At the r2SCAN meta-GGA level, DyPd2Sn in Fm-3m shows a net magnetic moment μ of 1.23 μ_B/atom.
At the r2SCAN+D3(BJ)-ATM level, the (11-20) surface of corundum-type V2O3 in R-3c (9.5 Å film) shows a net magnetic moment μ of 0.80 μ_B/atom.
At the HSEsol level, Fe2RuNi2Cu in C2 shows a net magnetic moment μ of 1.15 μ_B/atom.
According to r2SCAN meta-GGA, a (11-20) slab of KUF6 in R-3 (3.8 Å thick film) has a net magnetic moment μ of 0.12 μ_B/atom.